First-principles data

According to HSE06, GaAl2Co2Ir [No. 139] (remark: doubtful) has an E_mix (ref. IrCo2Al3 and IrCo2Ga3, both P4/mmm) of 12.13 meV/atom.